DFT results

Cl on O's site in amorphous InGaZnO4 (cooled at 3 K/ps), at an O site originally bonded to Ga at 1.84 Å, In at 2.06 Å, In at 2.12 Å | HISS (remark: a learned potential made the glass; not checked against measurements; one site in one model) | reaction energy ΔE for V_O (charge 0) + ½Cl2 → filled site (charge +1) with EF at the conduction band minimum (negative if favourable): -1.28 eV | reaction energy ΔE for V_O (charge +2) + ½Cl2 → filled site (charge +1) with EF at the conduction band minimum (negative if favourable): -2.25 eV